Computed values

Tl3Mn2USe6 (space group C2/m) by r²SCAN+rVV10 → magnetic moment per atom 0.9 Bohr magnetons per atom
CeNiSn2 (space group Cmcm) by r²SCAN → magnetic moment per atom 0.0 Bohr magnetons per atom
Fe2Si2O7 (space group P2_1/c) by r²SCAN+U → magnetic moment per atom 0.0 Bohr magnetons per atom
MnCoAlSi (space group Pmmm) by r²SCAN → magnetic moment per atom 0.2 Bohr magnetons per atom